First-principles data

| Crystal | Space group | Theory | Remark | Enthalpy of mixing ΔH_mix from the P63/mmc end members TiO2 and SnO2 [meV/atom] |
|---|---|---|---|---|
| Sn3TiO8 | P3m1, no. 156 | LDA+U | doubtful: it includes the strain energy of another functional's geometry | -13.91 |